Formula, Case, Method, Remark, Zero-field splitting D (spin-spin part only) [MHz], Size of the zero-field splitting E (spin-spin part only) [MHz]
cubic diamond (carbon), "Mg_C–O_C complex, +1 charge state, S = 3/2, symmetry close to Cs", r²SCAN on HSE06 geometries, such values missed their lab check; the ground state is unsure; not corrected for spin contamination; D's sign means little, -782, 222